With MACE-MPA-0 (machine-learned potential), we obtain for hexagonal AuPdBa2P2 (P-6m2) a Voigt–Reuss–Hill shear modulus of 31.26 GPa, a Hill Young's modulus EH of 80.70 GPa, a c11 of 123.0 GPa, a c12 of 52.23 GPa, a c13 of 38.47 GPa and a c33 of 87.12 GPa.
Calculations on YIrP2 (I-4m2) with PET-OMat-S (machine-learned potential) yield a Voigt–Reuss–Hill shear modulus of 56.39 GPa, a Hill Young's modulus EH of 147.9 GPa, a c11 of 177.7 GPa, a c12 of 85.64 GPa, a c13 of 110.0 GPa and a c33 of 234.6 GPa.
With EAM (force field), we obtain for cubic Cu4NiTa (F-43m) a Voigt–Reuss–Hill shear modulus of 56.84 GPa, a Hill Young's modulus EH of 149.6 GPa, a c11 of 198.6 GPa, a c12 of 104.2 GPa, a c44 of 64.38 GPa and a ν_VRH of 0.316.
Calculations on orthorhombic WLaO4 (Cmmm) with PET-OMat-S (machine-learned potential) yield a Voigt–Reuss–Hill shear modulus of 52.97 GPa, a Hill Young's modulus EH of 142.6 GPa, a ν_VRH of 0.346, a speed of sound (longitudinal, polycrystalline) of 5.620 km s⁻¹, a transverse elastic wave velocity in the polycrystal of 2.726 km s⁻¹ and a θD from elastic constants of 369.7 K.
Calculations on trigonal TaCrAs2 (P-3m1) with SevenNet-0 (machine-learned potential) (remark: doubtful: it relaxed to a cell whose proportions differ from the given one's by over 8%) yield a Voigt–Reuss–Hill shear modulus of 35.40 GPa, a Hill Young's modulus EH of 95.02 GPa, a c11 of 109.6 GPa, a c12 of 77.21 GPa, a c13 of 113.5 GPa and a c33 of 196.6 GPa.
Calculations on orthorhombic GaAlIn2Ba4O10 (Imm2) with PBEsol yield a Voigt–Reuss–Hill shear modulus of 53.78 GPa, a Hill Young's modulus EH of 138.7 GPa, a highest Γ-point phonon frequency of the simulation cell of 798.0 cm-1, an excess enthalpy over a mechanical mixture of Ima2 Ba2InGaO5 and Ima2 Ba2InAlO5 of -0.314 meV per atom, a ν_VRH of 0.289 and a speed of sound (longitudinal, polycrystalline) of 5.390 km s⁻¹.
With PET-OMat-S (machine-learned potential), we obtain for tetragonal NiMoTiHf (P4mm) a Voigt–Reuss–Hill shear modulus of 45.52 GPa, a Hill Young's modulus EH of 124.3 GPa, a c11 of 229.5 GPa, a c12 of 141.0 GPa, a c13 of 96.42 GPa and a c33 of 255.2 GPa.
With SevenNet-0 (machine-learned potential), we obtain for Zr3CuPd2Al3 (P-62m) (remark: doubtful: it relaxed to a cell whose proportions differ from the given one's by over 8%) a Voigt–Reuss–Hill shear modulus of 17.47 GPa, a Hill Young's modulus EH of 50.14 GPa, a c11 of 154.3 GPa, a c12 of 122.5 GPa, a c13 of 121.9 GPa and a c33 of 127.7 GPa.